DFT results

Y2PtAu (P4/mmm), on the lattice of Ca2PtAu / HSE06 (remark: doubtful) / DOS near E_F (about ±0.2 eV) 0.499 states/eV per atom / Fermi-surface average of v_F 7.497 10⁵ m/s
GaAlN2 (R3m) / mBJ / reciprocal of the direction-averaged inverse hole effective mass 0.703 m_0